Simulation summary

Crystal  Case  Functional  Ru-C bond length in the transition state (breaking bond) [Å]  abs(ν_imag) at the TS, rigid slab [1/cm]  Transition-state net Bader charge of the adsorbate [e]  ZPE correction to the forward barrier [eV]
reaction Ru(CH2CHCHCH2)(PhEt)* → Ru(PhEt)* + CH2CHCHCH2* on Ru(10-15) precovered with 11.8 H per nm²  1.69 nm² cell, PhEt: ethylbenzene  rev-vdW-DF2  3.04  74  -0.33  -0.02